Computed values

HSE06 run on complex of chlorine with a Ge dangling bond (back-bonded to 2 Ge + 1 O) in the near-interface region of GeO2 on Ge(001), Ge side of interface 1, d = 0.8 Å (remark: one site in one model; the site was built around H, so may be tight; a lower structure may be missing; not checked against measurements) finished: passivation reaction energy (negative if exothermic) exchanging atoms with Cl2 molecules (Fermi level at mid-gap of Ge) = -1.25 eV, passivation reaction energy (negative if exothermic) from HCl, releasing 1/2 H2 (Fermi level at mid-gap of Ge) = -0.27 eV
r²SCAN run on Ge dangling bond (Ge_3≡Ge•) with added Cl near the HfO2/Ge(001) interface, 0.4 Å inside the Ge from interface 1, where its top (001) surface meets HfO2 (remark: one site in one model; the site was built around H, so may be tight; a lower structure may be missing; not checked against measurements) finished: passivation reaction energy (negative if exothermic) exchanging atoms with Cl2 molecules (Fermi level at mid-gap of Ge) = -0.56 eV, passivation reaction energy (negative if exothermic) from HCl, releasing 1/2 H2 (Fermi level at mid-gap of Ge) = 0.41 eV